Calculated properties

SbN<sub>2</sub>SeS (C2/m) by SCAN+rVV10 => ΔH<sub>f</sub> -0.08 eV/atom
ScBiAs<sub>2</sub>O<sub>8</sub> (Pnc2) by HSE06 => ΔH<sub>f</sub> -1.76 eV/atom
RbSiH2 (C2) by LDA => ΔH<sub>f</sub> -0.19 eV/atom
Ba3Ca5Cd2 (P1) by r2SCAN => ΔH<sub>f</sub> -0.11 eV/atom